Within MACE-MPA-0 (machine-learned potential), LiP3O8 in C2/m (remark: doubtful: it relaxed to a cell whose proportions differ from the given one's by over 8%) is found to have a lowest optical phonon at the zone centre (negative if imaginary) of 27.83 cm⁻¹.
chalcopyrite CuBSe2 in I-42d (-0.5% biaxial strain in the (100) plane) was studied in GGA-PBEsol, where its hole mass (harmonic mean over directions) equals 0.332 m_e, its median energy of the optical transitions equals 4.509 eV, its energy relative to the unstrained cell equals 0.399 meV/atom and its mean in-plane stress, positive in tension equals -0.739 GPa.
Cd6S5Se in R3m, No. 160 (pressurized to 2 GPa) was studied in BLYP+D3(BJ), where its hole mass (harmonic mean over directions) equals 0.385 m_e.
Within WC, an atomically thin sheet of CdSnSeTe (biaxially strained in plane by +2%) is found to have a calculated band gap of 0.54 eV.
GeSi3C3Sn in P3m1, No. 156 (under uniaxial strain of -3% in the [0001] direction) was studied in HSE, where its calculated band gap equals 0.00 eV.
SiH2Br2 in C2/c was studied in r2SCANh, where its calculated smallest direct gap equals 6.076 eV.
LuSc3O6 in R-3, No. 148 was studied in HSE, where its density equals 5.183 g/cm³, its mean distance to the nearest neighbour equals 2.079 Å, its lattice constant a equals 5.504 Å, its lattice constant c equals 14.87 Å and its mean distance from the Lu site to its 6 nearest neighbours equals 2.229 Å.
Within GGA-PBEsol, MnAu5Sb in P4/mmm, No. 123 is found to have a lowest optical phonon at the zone centre (negative if imaginary) of 49.27 cm⁻¹.
Within HSE06@PBE, Ga2SeS in R3m, No. 160 is found to have a calculated smallest direct gap of 2.072 eV.
BaSrZr2O6 in Imm2, No. 44 was studied in rSCAN (remark: doubtful), where its hole mass (harmonic mean over directions) equals 2.392 m_e.
Zn4Mg3Se3Te4 in R3m was studied in PET-MAD-S 1.6 (machine-learned potential), where its volume equals 27.9 Å³/atom.
CSe2 (carbon diselenide) in R-3c, No. 167 (pressurized to 1 GPa) was studied in optB86b-vdW, where its calculated band gap equals 2.05 eV.
PtNi3Cu2 in P-3m1 was studied in EAM (force field), where its volume equals 11.4 Å³/atom.
Within HSE, MnCrF6 in R-3 (on the lattice of CdCrF6) is found to have a largest spin moment on one atom of 3.757 μB.
Within HSE06+D3, GeBr4 (germanium tetrabromide) in I-42m, No. 121 (pressurized to 1.5 GPa) is found to have a lattice constant a of 5.515 Å, a lattice constant c of 10.49 Å, a density of 4.085 g/cm³, a mean distance to the nearest neighbour of 2.270 Å, a shortest distance from Br to its first shell of neighbours of 2.270 Å and a longest distance from Br to its first shell of neighbours of 2.270 Å.
Within HSE, CsRbSnF6 in P312, No. 149 is found to have a density of 3.439 g/cm³, a mean distance to the nearest neighbour of 2.194 Å, a lattice constant a of 6.631 Å, a lattice constant c of 5.718 Å and a mean distance from the Rb site to its 6 nearest neighbours of 2.781 Å.